Computed values

At the CCSD(T)//ωB97X-D3(BJ) level, the gas-phase dissociative electron attachment e⁻ + WO(NMe2) → WO + NMe2⁻ (remark: not checked against measurements; a ground state's spin is unsure) shows a thermochemical threshold energy at 0 K of 2.93 eV.
According to CCSD(T)//ωB97X-D3(BJ), the gas-phase dissociative ionization e⁻ + SeO2(OH) → SeO(OH)⁺ + O + 2 e⁻ (remark: not checked against measurements) has a thermochemical threshold energy at 0 K of 11.48 eV.
At the CCSD(T)//ωB97X-D3(BJ) level, the gas-phase dissociative ionization e⁻ + InMe(nPr) → InMe⁺ + nPr + 2 e⁻ (remark: not checked against measurements) shows a thermochemical threshold energy at 0 K of 8.32 eV.
According to ωB97M-V//ωB97X-D3(BJ), dissociative electron ionisation of isolated ZrCl₃(OCH₂CF₃) (products: ZrCl₃, rearranged OCH₂CF₃⁺, 2 e⁻) (remark: not checked against measurements) has a thermochemical threshold energy at 0 K of 12.74 eV.
According to r2SCAN-D4//ωB97X-D3(BJ), the gas-phase dissociative ionization e⁻ + tBuF → CH3CF(CH2)CH3 + H⁺ + 2 e⁻ (parent molecule: tert-butyl fluoride) has a thermochemical threshold energy at 0 K of 17.76 eV.
According to r2SCAN-D4//ωB97X-D3(BJ), the reaction SiH(NSi₂H₆)(g) + e⁻ → SiH⁻(g) + NSi₂H₆(g) (remark: not checked against measurements) has a thermochemical threshold energy at 0 K of 2.92 eV.
According to ωB97M-V//ωB97X-D3(BJ), the gas-phase dissociative electron attachment e⁻ + Al(hfac) → Al⁻ + hfac (hfac: hexafluoroacetylacetonato) (remark: not checked against measurements) has a thermochemical threshold energy at 0 K of 5.02 eV.
At the r2SCAN-D4//ωB97X-D3(BJ) level, the gas-phase dissociative electron attachment e⁻ + CoCl(tmeda) → CoCl⁻ + tmeda (tmeda: tetramethylethylenediamine) (remark: not checked against measurements) shows a thermochemical threshold energy at 0 K of 0.78 eV.